Calculated properties

At the HSE06 hybrid DFT level, model 2 of the a-HfO2/a-SiO2 interface with a nearby oxygen vacancy (0.3 Å into the amorphous HfO2 from interface 1, total charge 0, reaction: the O vacancy + H2 → 2 H on its cations) (remark: one path at one site in one model; the H2 is bound to the site; may include a change elsewhere in the stack; the start is hardly a minimum; not checked against measurements) shows a forward activation energy of 0.03 eV and a reaction energy ΔEr (EFS − EIS) of -1.31 eV.
According to RPBE, a Si dangling bond (backed by three Si, a centre of the Pb family) near the interface of SiO2 on strained Si0.75Ge0.25(110), lattice-matched in-plane to Si (0.7 Å into the Si0.75Ge0.25 from interface 2, total charge 0, reaction: Si-H + H′2 → Si-H′ + HH′) (remark: one path at one site in one model; the same calculation in HSE06 missed its lab check) has a forward activation energy of 2.22 eV, a reverse activation energy of 2.22 eV and a reaction energy ΔEr (EFS − EIS) of 0.00 eV.
At the r2SCAN+rVV10 level, a Ga dangling bond (backed by two As and one O) near the interface of Al2O3 on cation-terminated In0.5Ga0.5As(001) (0.5 Å into the In0.5Ga0.5As from interface 1, the upper cation-terminated (001) face of In0.5Ga0.5As against Al2O3, total charge 0, reaction: among the atoms of Ga• + NH3, a step that breaks N-H and forms Ga-H and Al-O) (remark: one path at one site in one model; a more direct path may be much lower; not checked against measurements) shows a forward activation energy of 1.58 eV.
At the LC-ωPBE level, a Si dangling bond (backed by three O) near the interface of SiO2 on the polar faces of 4H-SiC (4.6 Å into the amorphous SiO2 from interface 1, the Si face, (0001), of 4H-SiC against SiO2, total charge 0, reaction: Si• + H2S → Si-SH + H) (remark: one path at one site in one model; an end point may not be fully relaxed; the path dips below its start; not checked against measurements) shows a forward activation energy of 0.42 eV and a reaction energy ΔEr (EFS − EIS) of 0.22 eV.
According to r2SCAN+rVV10, an O vacancy near the interface of SiO2 on Si(001) (model 3) (5.7 Å into the amorphous SiO2 from interface 1, total charge 0, reaction: Si-Si + NH3 → Si-NH2 + H-Si) (remark: one path at one site in one model; an end point may not be fully relaxed; may include a change elsewhere in the stack; more than one step, with one saddle converged; the path dips below its start; not checked against measurements) has a forward activation energy of 1.13 eV.
At the r2SCAN meta-GGA level, regular Hf–O bond, near-interface, HfSiO4 on Si(001) (1.4 Å into the amorphous HfSiO4 from interface 1, the upper (001) face of Si against HfSiO4, total charge 0, reaction: Hf-O + H2O → Hf-OH + H-O) (remark: one path at one site in one model; the bonds that change differ from those named; not checked against measurements) shows a forward activation energy of 1.74 eV, a reverse activation energy of 0.51 eV and a reaction energy ΔEr (EFS − EIS) of 1.23 eV.
According to r2SCAN meta-GGA, near-interface C dangling bond (C_3 back-bonds) at SiO2/diamond(111) (0.7 Å into the diamond from interface 1, total charge 0, reaction: C• + HF → C-F + H) (remark: one path at one site in one model; not checked against measurements) has a forward activation energy of 3.04 eV, a reverse activation energy of 0.84 eV and a reaction energy ΔEr (EFS − EIS) of 2.20 eV.
According to HSE06 hybrid DFT, regular Si–N bond, near-interface, Si3N4 on Al0.25Ga0.75N polar faces (1.1 Å into the amorphous Si3N4 from interface 2, the N face, (000-1), of Al0.25Ga0.75N against Si3N4, total charge 0, reaction: Si-N + H2O → Si-OH + H-N) (remark: one path at one site in one model; the bonds that change differ from those named; an end point may not be fully relaxed; may include a change elsewhere in the stack; more than one step, with one saddle converged; not checked against measurements) has a forward activation energy of 1.85 eV.
According to HISS, an N vacancy near the interface of SiO2 on the polar faces of GaN (3.9 Å into the GaN from interface 1, the Ga face, (0001), of GaN against SiO2, total charge +1, reaction: the N vacancy + H2 → 2 H on its cations) (remark: one path at one site in one model; the H2 is bound to the site; not checked against measurements) has a forward activation energy of 0.13 eV.
According to r2SCAN+rVV10, a Si dangling bond with back-bonds to two Si and one Ge near the interface between SiO2 and Si0.5Ge0.5(001) pseudomorphic to Si (0.8 Å into the Si0.5Ge0.5 from interface 2, total charge 0, reaction: Si-H + H′2 → Si-H′ + HH′) (remark: one path at one site in one model; the same calculation in HSE06 missed its lab check) has a forward activation energy of 2.33 eV, a reverse activation energy of 1.96 eV and a reaction energy ΔEr (EFS − EIS) of 0.38 eV.
At the HSE06 hybrid DFT level, near-interface regular Si–O bond, a-Y2O3 on a-SiO2 (0.7 Å into the amorphous SiO2 from interface 1, total charge 0, reaction: Si-O + H2 → Si-H + H-O) (remark: one path at one site in one model; may include a change elsewhere in the stack; not checked against measurements) shows a forward activation energy of 1.35 eV, a reverse activation energy of 1.51 eV and a reaction energy ΔEr (EFS − EIS) of -0.16 eV.
At the r2SCAN meta-GGA level, a germanium dangling bond with two O back-bonds and one Ge back-bond near the GeO2/Ge(001) interface (model no. 2) (1.1 Å into the amorphous GeO2 from interface 1, total charge 0, reaction: Ge-H → bare Ge + H on a nearby anion) (remark: one path at one site in one model; not checked against measurements) shows a forward activation energy of 1.06 eV.